According to HSE06@PBE, rorisite (CaFCl) [P4/nmm] has a calculated band gap of 7.33 eV.